First-principles data

[r2SCAN-D4//ωB97X-D3(BJ)] gas-phase dissociative electron attachment e⁻ + GeMe2F2 → GeMe2F + F⁻ (remark: not checked against measurements): reaction threshold energy from thermochemistry at 0 K = 2.36 eV
[r2SCAN-D4//ωB97X-D3(BJ)] the gas-phase dissociative ionization e⁻ + CFClI → CFI⁺ + Cl + 2 e⁻ (remark: not checked against measurements): reaction threshold energy from thermochemistry at 0 K = 12.04 eV
[B2GP-PLYP-D3(BJ)//ωB97X-D3(BJ)] electron-impact dissociative attachment of Cl2O gas forming ClO and Cl⁻ (remark: not checked against measurements): reaction threshold energy from thermochemistry at 0 K = -2.14 eV
[ωB97M-V//ωB97X-D3(BJ)] electron-impact dissociative attachment of WHF3 gas forming WF3 and H⁻ (remark: not checked against measurements; a ground state's spin is unsure): reaction threshold energy from thermochemistry at 0 K = 2.14 eV
[ωB97M-V//ωB97X-D3(BJ)] dissociative electron attachment to gas-phase PH2(OH) producing PH2⁻ and OH (remark: not checked against measurements): reaction threshold energy from thermochemistry at 0 K = 2.59 eV
[ωB97M-V//ωB97X-D3(BJ)] gas-phase dissociative ionization e⁻ + SnMe2 → SnMe + CH3⁺ + 2 e⁻ (remark: not checked against measurements): reaction threshold energy from thermochemistry at 0 K = 12.10 eV
[PBE0-D3(BJ)//ωB97X-D3(BJ)] gas-phase dissociative ionization e⁻ + YH(vinyl)2 → Y(vinyl)2 + H⁺ + 2 e⁻ (remark: not checked against measurements): reaction threshold energy from thermochemistry at 0 K = 16.59 eV
[CCSD(T)//ωB97X-D3(BJ)] the gas-phase dissociative ionization e⁻ + GeHI2 → GeHI⁺ + I + 2 e⁻ (remark: not checked against measurements): reaction threshold energy from thermochemistry at 0 K = 10.28 eV